## Ba4TiSn3O12 (space group P4/mmm)
r²SCAN results
volume: 14 Å³/atom

## rhombohedral SrZr4(AsO4)6 (space group R-3)
r²SCAN results
lattice thermal conductivity in r2SCAN at 300 K in the best direction: 0.946 W/(m K)

## rhombohedral Pb9(ClO4)2F16 (space group R-3)
DD-r2SCANH with spin-orbit coupling results
theoretical band gap: 7.4 eV

## SrPd2Sn2 (space group P21/m), (100) surface
r²SCAN results
surface energy: 0.8 J/m2